## Ir2CoPdSi2 (space group P3m1), -3% isotropic strain within the (0001) plane
HSE results
calculated band gap E_g: 0.0 eV

## PtPd2In (space group P4/mmm)
HSE results
calculated band gap E_g: 0.0 eV

## Ti4InO3 (space group P63/mmc), in the unit cell of Ti4InN3
MVS results
calculated band gap E_g: 0.0 eV

## C8H6Br4 (space group P-1)
r2SCAN+D4 results
calculated band gap E_g: 3.2 eV

## SnPt2S4Se2 (space group P3m1), -0.75% biaxial strain in the (0001) plane
rev-vdW-DF2 results
calculated band gap E_g: 0.3 eV

## MgIn2S4 (space group R-3m)
vdW-DF3-opt2 results
calculated band gap E_g: 0.9 eV

## SnCdSe2 (space group P3m1), in the unit cell of PbCdSe2
HSE results
calculated band gap E_g: 1.0 eV

## AuPF6 (space group C2/c)
HSE results
calculated band gap E_g: 4.2 eV